DFT results

| crystal | symmetry | system | method | remark | result | experiment |
|---|---|---|---|---|---|---|
| Ta-W-Ti compound Ta₂W₄Ti | R3̄m | - | PET-OMat-S (machine-learned potential) | without LO-TO splitting | highest Γ-point phonon frequency 256 1/cm | - |
| Li-Pd-Au compound LiPdAu₆ | I4/mmm | - | DFT (PBEsol) | - | formation energy per atom -0.18 eV per atom | - |
| NbNi2Cu | P4/mmm | on the lattice of NbIr2Cu | DFT (LDA) | - | magnetic moment per atom 0.17 μB/atom | - |
| Mn-Fe-Al compound Mn₂FeAl₃ | P4/mmm | - | DFT (r2SCAN) | doubtful: it relaxed to a cell whose proportions differ from the given one's by over 8% | lowest Γ-point phonon frequency excluding acoustic modes (imaginary reported as negative) 145.6 1/cm | - |
| Sc-Pd-Ru compound Sc₃Pd₂Ru | P4/mmm | - | DFT (PBEsol) | - | elastic tensor component C33 151.3 GPa; elastic tensor component C44 53.35 GPa; direction-averaged Drude plasma frequency 5.018 eV; unscreened plasma energy in the basal plane 4.541 eV; ħω_p,c 5.857 eV; ⟨ρλ⟩ (orientational average) 11.16 10⁻¹⁶ Ω m² | - |
| Hf-Rh-Zn-Ga compound Hf₃Rh₆Zn₂Ga | Immm | at a pressure of 15 GPa | DFT (PBEsol) | without LO-TO splitting | highest Γ-point phonon frequency 240 1/cm | - |
| In2AlAs2Sb | Cm | - | DFT (r2SCAN) | - | lowest Γ-point phonon frequency excluding acoustic modes (imaginary reported as negative) 49.32 1/cm; κl,avg (300 K) 13.81 W/m-K; directionally averaged lattice thermal conductivity at room temperature without isotope scattering 13.87 W/m-K | - |
| Cu-Ag compound Cu₂Ag | Fd3̄m | - | DFT (PBEsol) | - | electron-phonon resistivity at 300 K 4.2 uOhm cm | - |
| Cd1 Mg2 Se2 Te4 Zn3 | C2 | - | DFT (PBEsol) | - | aggregate compressional wave velocity VP 3.764 km s⁻¹; transverse elastic wave velocity in the polycrystal 1.887 km s⁻¹; Debye temperature (elastic) 206.4 K | - |
| RbGeP | R3m | - | DFT (PBEsol) | - | electron effective mass m* 0.33 m_0 | - |
| zirconium titanium bromide (ZrTiBr₈) | P2 | - | optB88-vdW | - | formation energy per atom -1.67 eV per atom | - |
| beryllium selenide (BeSe) | P3̄m1 | - | SCAN+rVV10 | - | theoretical minimum direct band gap 4.734 eV | BeSe (zincblende, F-43m): smallest direct gap = 5.5 eV (direct gap at zone centre) |